Relaxed structures from a DFT study of interstitial Li at the Ga core of the 30° Shockley partial in GaP (F-43m)

They can include metastable forms and reference structures, such as a clean host or a free molecule. Learned potentials proposed many of the starting structures, and made any amorphous part.

The defect in the perfect supercell (Ga288LiP288, charge +1), relaxed in r2SCAN:
577
Lattice="20.0321 -18.8864 0 20.0321 18.8864 0 0 0 15.4207" pbc="T T T"
P 20.035 -16.524 0.001
Ga 22.264 -15.738 0
P 15.583 -13.372 0
P 22.26 -13.378 0
Ga 17.811 -12.587 0.001
Ga 24.487 -12.593 0.001
P 11.128 -10.229 0
P 17.808 -10.229 0
P 24.483 -10.232 0
Ga 13.355 -9.442 0
Ga 20.034 -9.443 0
Ga 26.709 -9.449 0.001
P 13.355 -7.083 0
P 20.032 -7.083 0
P 26.705 -7.086 0.001
Ga 8.903 -6.295 0
Ga 15.581 -6.296 0
Ga 22.257 -6.296 0
Ga 28.929 -6.309 0.006
P 8.904 -3.935 0
P 15.581 -3.936 0
P 22.256 -3.936 0
P 28.917 -3.944 0.003
P 35.625 -3.944 0.013
Ga 31.133 -3.185 0.045
Ga 4.455 -3.147 0
Ga 11.13 -3.15 0
Ga 17.806 -3.149 0
Ga 24.479 -3.148 0.001
P 4.454 -0.787 0
P 11.13 -0.789 0
P 17.805 -0.789 0
P 24.477 -0.787 0.001
P 31.144 -0.775 0.028
P 37.846 -0.789 0.008
Ga 0.012 0.003 0.002
Ga 6.681 -0.001 0
Ga 13.355 -0.003 0
Ga 20.029 -0.001 0
Ga 26.695 0.007 0.005
Ga 33.412 0.038 0.045
P 6.679 2.36 0
P 13.355 2.358 0
P 20.03 2.36 0
P 26.704 2.364 0
P 33.389 2.381 0.003
Ga 8.906 3.144 0
Ga 15.58 3.144 0
Ga 22.254 3.149 0
Ga 28.923 3.159 0.004
Ga 35.623 3.158 0.005
P 8.904 5.506 0
P 15.581 5.506 0
P 22.256 5.509 0
P 28.932 5.514 0.001
Ga 11.13 6.289 0.001
Ga 17.806 6.292 0
Ga 24.48 6.298 0
Ga 31.159 6.3 0.001
P 11.129 8.652 0.001
P 17.807 8.654 0.001
P 24.482 8.657 0
Ga 13.356 9.43 0.002
Ga 20.033 9.441 0
Ga 26.707 9.445 0
P 13.36 11.797 0.008
P 20.034 11.803 0.001
P 26.709 11.805 0
Ga 15.589 12.578 0.002
Ga 22.261 12.591 0
P 22.261 14.952 0.001
Ga 17.822 15.736 0.002
Ga 18.926 -15.735 1.929
P 18.922 -13.376 1.928
P 25.598 -13.379 1.928
Ga 14.469 -12.587 1.929
Ga 21.149 -12.59 1.928
P 14.468 -10.229 1.928
P 21.146 -10.23 1.928
P 27.822 -10.233 1.928
Ga 10.015 -9.441 1.928
Ga 16.695 -9.443 1.928
Ga 23.372 -9.445 1.928
P 10.016 -7.082 1.928
P 16.694 -7.083 1.928
P 23.37 -7.084 1.928
P 30.047 -7.087 1.931
Ga 12.242 -6.296 1.928
Ga 18.919 -6.296 1.928
Ga 25.593 -6.299 1.929
Ga 32.272 -6.309 1.934
P 5.566 -3.934 1.928
P 12.242 -3.936 1.928
P 18.919 -3.936 1.928
P 25.59 -3.937 1.929
P 32.28 -3.944 1.943
Ga 27.811 -3.151 1.937
Ga 34.505 -3.151 1.934
Ga 7.792 -3.148 1.928
Ga 14.468 -3.15 1.928
Ga 21.143 -3.148 1.928
P 1.117 -0.787 1.929
P 7.792 -0.788 1.928
P 14.468 -0.789 1.928
P 21.142 -0.788 1.928
P 27.81 -0.789 1.929
P 34.51 -0.79 1.944
Ga 3.344 0.001 1.928
Ga 10.018 -0.002 1.928
Ga 16.693 -0.002 1.928
Ga 23.364 0.002 1.929
Ga 36.737 0.007 1.935
P 3.341 2.361 1.928
P 10.018 2.358 1.928
P 16.693 2.359 1.928
P 23.367 2.362 1.928
P 30.046 2.372 1.929
P 36.73 2.364 1.93
Ga 5.568 3.147 1.928
Ga 12.243 3.144 1.928
Ga 18.917 3.146 1.928
Ga 25.589 3.152 1.93
Ga 32.273 3.159 1.937
P 12.242 5.505 1.928
P 18.919 5.507 1.928
P 25.594 5.511 1.928
P 32.273 5.514 1.929
Ga 7.792 6.292 1.928
Ga 14.468 6.29 1.928
Ga 21.143 6.295 1.928
Ga 27.817 6.301 1.929
P 14.469 8.652 1.93
P 21.145 8.656 1.928
P 27.821 8.659 1.928
Ga 10.015 9.435 1.93
Ga 16.695 9.438 1.929
Ga 23.37 9.444 1.928
P 16.697 11.8 1.931
P 23.371 11.804 1.928
Ga 18.924 12.588 1.929
Ga 25.597 12.592 1.928
P 18.924 14.95 1.931
Ga 21.152 15.739 1.929
Ga 30.016 0.022 1.974
P 20.035 -16.524 3.856
Ga 22.263 -15.738 3.856
P 15.582 -13.376 3.856
P 22.26 -13.378 3.856
Ga 17.809 -12.589 3.856
Ga 24.487 -12.592 3.856
P 11.128 -10.228 3.856
P 17.807 -10.23 3.855
P 24.484 -10.232 3.855
Ga 13.355 -9.442 3.856
Ga 20.033 -9.444 3.855
Ga 26.71 -9.447 3.856
P 13.355 -7.083 3.855
P 20.032 -7.083 3.855
P 26.708 -7.085 3.856
Ga 8.903 -6.295 3.855
Ga 15.581 -6.296 3.855
Ga 22.257 -6.297 3.856
Ga 28.932 -6.301 3.858
P 8.904 -3.935 3.855
P 15.581 -3.936 3.855
P 22.255 -3.936 3.855
P 28.932 -3.938 3.857
P 35.616 -3.936 3.858
Ga 31.153 -3.151 3.864
Ga 4.455 -3.147 3.855
Ga 11.13 -3.149 3.855
Ga 17.805 -3.149 3.855
Ga 24.478 -3.148 3.857
P 4.454 -0.787 3.856
P 11.13 -0.789 3.855
P 17.805 -0.788 3.855
P 24.478 -0.787 3.856
P 31.164 -0.789 3.861
P 37.844 -0.787 3.858
Ga 0.007 0.003 3.857
Ga 6.681 -0.001 3.855
Ga 13.355 -0.003 3.855
Ga 20.029 0 3.855
Ga 26.698 0.004 3.86
Ga 33.387 0.009 3.864
P 6.68 2.36 3.856
P 13.355 2.358 3.855
P 20.03 2.36 3.855
P 26.706 2.363 3.855
P 33.388 2.365 3.857
Ga 8.906 3.145 3.856
Ga 15.58 3.144 3.855
Ga 22.253 3.149 3.855
Ga 28.927 3.157 3.86
Ga 35.616 3.153 3.858
P 8.905 5.506 3.856
P 15.581 5.506 3.856
P 22.256 5.509 3.855
P 28.933 5.514 3.856
Ga 11.13 6.29 3.856
Ga 17.806 6.293 3.855
Ga 24.48 6.298 3.855
Ga 31.159 6.301 3.857
P 11.129 8.653 3.856
P 17.807 8.655 3.856
P 24.482 8.658 3.855
Ga 13.355 9.436 3.857
Ga 20.032 9.442 3.856
Ga 26.707 9.446 3.855
P 13.357 11.8 3.858
P 20.034 11.803 3.856
P 26.709 11.805 3.855
Ga 15.582 12.587 3.857
Ga 22.26 12.591 3.855
P 22.26 14.952 3.856
Ga 17.811 15.739 3.857
Ga 18.924 -15.736 5.783
P 18.921 -13.377 5.783
P 25.599 -13.379 5.783
Ga 14.469 -12.588 5.783
Ga 21.148 -12.591 5.783
P 14.468 -10.229 5.783
P 21.146 -10.231 5.783
P 27.823 -10.233 5.783
Ga 10.014 -9.441 5.783
Ga 16.694 -9.443 5.783
Ga 23.372 -9.445 5.783
P 10.016 -7.082 5.783
P 16.694 -7.083 5.783
P 23.37 -7.084 5.783
P 30.048 -7.086 5.783
Ga 12.242 -6.296 5.783
Ga 18.919 -6.296 5.783
Ga 25.594 -6.298 5.783
Ga 32.272 -6.301 5.783
P 5.566 -3.934 5.783
P 12.243 -3.936 5.783
P 18.918 -3.936 5.783
P 25.593 -3.936 5.782
P 32.275 -3.937 5.783
Ga 7.792 -3.148 5.783
Ga 14.468 -3.149 5.783
Ga 21.142 -3.148 5.783
Ga 27.815 -3.148 5.783
Ga 34.5 -3.148 5.783
P 1.117 -0.786 5.783
P 7.792 -0.788 5.783
P 14.468 -0.789 5.783
P 21.142 -0.788 5.783
P 27.819 -0.787 5.783
P 34.503 -0.787 5.783
Ga 3.344 0.001 5.783
Ga 10.018 -0.002 5.783
Ga 16.692 -0.002 5.783
Ga 23.364 0.002 5.783
Ga 30.039 0.007 5.782
Ga 36.73 0.004 5.783
P 3.342 2.361 5.783
P 10.018 2.358 5.783
P 16.693 2.359 5.783
P 23.368 2.362 5.783
P 30.047 2.364 5.783
P 36.728 2.363 5.783
Ga 5.568 3.147 5.783
Ga 12.243 3.144 5.783
Ga 18.917 3.147 5.783
Ga 25.59 3.152 5.783
Ga 32.271 3.155 5.782
P 12.243 5.505 5.783
P 18.918 5.507 5.783
P 25.594 5.511 5.783
P 32.273 5.512 5.783
Ga 7.792 6.292 5.783
Ga 14.468 6.291 5.783
Ga 21.143 6.295 5.783
Ga 27.817 6.301 5.783
P 14.469 8.653 5.783
P 21.145 8.656 5.783
P 27.82 8.659 5.783
Ga 10.016 9.438 5.783
Ga 16.694 9.44 5.783
Ga 23.37 9.444 5.783
P 16.695 11.803 5.783
P 23.371 11.805 5.783
Ga 18.922 12.59 5.783
Ga 25.597 12.592 5.783
P 18.922 14.951 5.783
Ga 21.149 15.74 5.783
P 20.035 -16.524 7.71
Ga 22.263 -15.738 7.71
P 15.582 -13.376 7.71
P 22.26 -13.378 7.71
Ga 17.809 -12.589 7.71
Ga 24.487 -12.592 7.71
P 11.128 -10.228 7.71
P 17.807 -10.23 7.71
P 24.484 -10.232 7.71
Ga 13.355 -9.442 7.71
Ga 20.033 -9.444 7.71
Ga 26.709 -9.447 7.71
P 13.355 -7.083 7.71
P 20.032 -7.084 7.71
P 26.708 -7.085 7.71
Ga 8.903 -6.295 7.71
Ga 15.581 -6.296 7.71
Ga 22.256 -6.297 7.71
Ga 28.931 -6.301 7.708
P 8.904 -3.935 7.711
P 15.581 -3.936 7.711
P 22.255 -3.936 7.71
P 28.932 -3.938 7.708
P 35.615 -3.936 7.708
Ga 31.153 -3.151 7.702
Ga 4.455 -3.147 7.71
Ga 11.13 -3.149 7.71
Ga 17.805 -3.149 7.71
Ga 24.477 -3.148 7.708
P 4.454 -0.787 7.71
P 11.13 -0.789 7.711
P 17.805 -0.788 7.71
P 24.479 -0.787 7.71
P 31.164 -0.789 7.704
P 37.843 -0.787 7.708
Ga 0.007 0.003 7.71
Ga 6.681 -0.001 7.71
Ga 13.355 -0.003 7.711
Ga 20.029 0 7.71
Ga 26.699 0.004 7.705
Ga 33.387 0.009 7.702
P 6.68 2.36 7.71
P 13.355 2.358 7.711
P 20.03 2.36 7.71
P 26.706 2.363 7.71
P 33.388 2.365 7.708
Ga 8.906 3.145 7.71
Ga 15.58 3.144 7.711
Ga 22.253 3.149 7.71
Ga 28.927 3.157 7.705
Ga 35.616 3.153 7.708
P 8.905 5.506 7.71
P 15.581 5.506 7.71
P 22.256 5.509 7.71
P 28.933 5.514 7.71
Ga 11.13 6.29 7.71
Ga 17.806 6.293 7.71
Ga 24.48 6.298 7.71
Ga 31.158 6.301 7.708
P 11.129 8.653 7.71
P 17.807 8.655 7.71
P 24.482 8.658 7.71
Ga 13.355 9.436 7.71
Ga 20.032 9.442 7.71
Ga 26.707 9.446 7.71
P 13.357 11.8 7.708
P 20.034 11.803 7.71
P 26.709 11.805 7.71
Ga 15.582 12.587 7.71
Ga 22.26 12.591 7.71
P 22.26 14.952 7.71
Ga 17.811 15.739 7.71
Ga 18.926 -15.735 9.637
P 18.922 -13.376 9.638
P 25.598 -13.379 9.638
Ga 14.469 -12.587 9.636
Ga 21.149 -12.59 9.638
P 14.468 -10.229 9.638
P 21.146 -10.231 9.638
P 27.822 -10.233 9.637
Ga 10.015 -9.441 9.638
Ga 16.695 -9.443 9.638
Ga 23.372 -9.445 9.637
P 10.016 -7.082 9.638
P 16.694 -7.083 9.638
P 23.369 -7.084 9.637
P 30.046 -7.087 9.636
Ga 12.242 -6.296 9.638
Ga 18.919 -6.296 9.638
Ga 25.593 -6.299 9.636
Ga 32.271 -6.31 9.632
P 5.566 -3.934 9.638
P 12.242 -3.936 9.638
P 18.919 -3.936 9.638
P 25.59 -3.937 9.636
P 32.28 -3.944 9.622
Ga 27.811 -3.151 9.628
Ga 34.504 -3.15 9.632
Ga 7.792 -3.148 9.638
Ga 14.468 -3.15 9.638
Ga 21.142 -3.148 9.637
P 1.117 -0.787 9.637
P 7.792 -0.788 9.638
P 14.468 -0.789 9.638
P 21.142 -0.788 9.637
P 27.81 -0.789 9.637
P 34.511 -0.789 9.622
Ga 3.344 0.001 9.638
Ga 10.018 -0.002 9.638
Ga 16.693 -0.002 9.638
Ga 23.364 0.002 9.636
Ga 30.017 0.022 9.591
Ga 36.738 0.007 9.632
P 3.341 2.361 9.638
P 10.017 2.358 9.638
P 16.693 2.359 9.638
P 23.367 2.362 9.637
P 30.046 2.372 9.637
P 36.729 2.364 9.636
Ga 5.569 3.146 9.638
Ga 12.243 3.144 9.638
Ga 18.917 3.146 9.638
Ga 25.589 3.152 9.635
Ga 32.273 3.159 9.628
P 12.242 5.505 9.638
P 18.918 5.507 9.638
P 25.594 5.511 9.638
P 32.273 5.514 9.636
Ga 7.792 6.292 9.638
Ga 14.468 6.29 9.638
Ga 21.143 6.295 9.638
Ga 27.817 6.301 9.636
P 14.469 8.652 9.637
P 21.144 8.656 9.638
P 27.821 8.659 9.638
Ga 10.015 9.435 9.637
Ga 16.695 9.438 9.638
Ga 23.37 9.444 9.638
P 16.697 11.8 9.635
P 23.371 11.804 9.638
Ga 18.924 12.589 9.638
Ga 25.597 12.592 9.638
P 18.924 14.951 9.636
Ga 21.152 15.739 9.637
Ga 31.133 -3.186 11.521
P 31.144 -0.776 11.537
Ga 33.413 0.038 11.521
P 20.036 -16.524 11.565
Ga 22.264 -15.737 11.566
P 15.583 -13.372 11.565
P 22.26 -13.378 11.566
Ga 17.811 -12.587 11.565
Ga 24.487 -12.593 11.566
P 11.128 -10.229 11.566
P 17.808 -10.229 11.566
P 24.483 -10.232 11.565
Ga 13.355 -9.442 11.565
Ga 20.034 -9.443 11.566
Ga 26.709 -9.449 11.565
P 13.355 -7.083 11.566
P 20.032 -7.083 11.566
P 26.705 -7.086 11.565
Ga 8.903 -6.295 11.566
Ga 15.581 -6.296 11.566
Ga 22.257 -6.297 11.565
Ga 28.929 -6.309 11.56
P 8.904 -3.935 11.566
P 15.581 -3.937 11.566
P 22.256 -3.936 11.565
P 28.916 -3.944 11.562
P 35.625 -3.943 11.552
Ga 4.455 -3.147 11.566
Ga 11.13 -3.15 11.566
Ga 17.806 -3.149 11.566
Ga 24.478 -3.148 11.564
P 4.454 -0.787 11.566
P 11.13 -0.789 11.566
P 17.805 -0.789 11.566
P 24.477 -0.787 11.564
P 37.846 -0.789 11.559
Ga 0.012 0.003 11.565
Ga 6.681 -0.001 11.566
Ga 13.355 -0.003 11.566
Ga 20.029 -0.001 11.565
Ga 26.694 0.007 11.561
P 6.679 2.36 11.566
P 13.355 2.358 11.566
P 20.03 2.36 11.566
P 26.703 2.364 11.565
P 33.389 2.381 11.562
Ga 8.906 3.144 11.566
Ga 15.58 3.144 11.566
Ga 22.253 3.149 11.565
Ga 28.922 3.159 11.561
Ga 35.623 3.159 11.56
P 8.904 5.506 11.566
P 15.581 5.505 11.566
P 22.256 5.509 11.566
P 28.932 5.515 11.565
Ga 11.13 6.289 11.566
Ga 17.806 6.292 11.566
Ga 24.48 6.298 11.565
Ga 31.159 6.3 11.564
P 11.129 8.652 11.565
P 17.807 8.654 11.566
P 24.482 8.657 11.566
Ga 13.356 9.431 11.565
Ga 20.033 9.441 11.566
Ga 26.707 9.445 11.566
P 13.36 11.797 11.559
P 20.034 11.803 11.565
P 26.709 11.805 11.566
Ga 15.589 12.578 11.564
Ga 22.261 12.591 11.566
P 22.261 14.952 11.565
Ga 17.822 15.736 11.564
Ga 18.93 -15.732 13.493
P 18.922 -13.374 13.493
P 25.598 -13.379 13.493
Ga 14.47 -12.587 13.493
Ga 21.15 -12.59 13.493
P 14.468 -10.229 13.493
P 21.146 -10.23 13.493
P 27.821 -10.234 13.493
Ga 10.015 -9.442 13.493
Ga 16.695 -9.443 13.493
Ga 23.372 -9.445 13.493
P 10.016 -7.083 13.493
P 16.694 -7.083 13.493
P 23.37 -7.083 13.493
P 30.039 -7.089 13.493
Ga 32.273 -6.357 13.494
Ga 12.242 -6.296 13.493
Ga 18.919 -6.296 13.493
Ga 25.594 -6.299 13.493
P 32.274 -3.97 13.494
P 5.566 -3.934 13.493
P 12.242 -3.936 13.493
P 18.919 -3.936 13.493
P 25.592 -3.936 13.493
Ga 27.812 -3.151 13.493
Ga 34.553 -3.185 13.493
Ga 7.792 -3.148 13.493
Ga 14.468 -3.15 13.493
Ga 21.143 -3.148 13.493
Li 32.274 -1.574 13.492
P 1.117 -0.787 13.493
P 7.792 -0.788 13.493
P 14.468 -0.789 13.493
P 21.142 -0.788 13.493
P 27.801 -0.79 13.493
P 34.532 -0.775 13.494
Ga 3.345 0.001 13.493
Ga 10.018 -0.002 13.493
Ga 16.693 -0.003 13.493
Ga 23.364 0.002 13.493
Ga 29.993 0.038 13.492
Ga 36.783 0.021 13.494
P 3.341 2.361 13.493
P 10.018 2.358 13.493
P 16.693 2.358 13.493
P 23.367 2.361 13.493
P 30.043 2.381 13.492
P 36.729 2.372 13.493
Ga 5.569 3.146 13.493
Ga 12.243 3.143 13.493
Ga 18.917 3.146 13.493
Ga 25.589 3.152 13.493
Ga 32.273 3.158 13.493
P 12.243 5.505 13.494
P 18.919 5.507 13.493
P 25.594 5.511 13.493
P 32.273 5.513 13.493
Ga 7.792 6.291 13.493
Ga 14.468 6.289 13.493
Ga 21.143 6.295 13.493
Ga 27.817 6.3 13.493
P 14.469 8.652 13.494
P 21.144 8.656 13.493
P 27.821 8.658 13.493
Ga 10.014 9.431 13.493
Ga 16.695 9.436 13.494
Ga 23.37 9.444 13.493
P 16.698 11.8 13.494
P 23.371 11.804 13.493
Ga 18.925 12.587 13.494
Ga 25.597 12.592 13.493
P 18.925 14.949 13.493
Ga 21.152 15.739 13.493
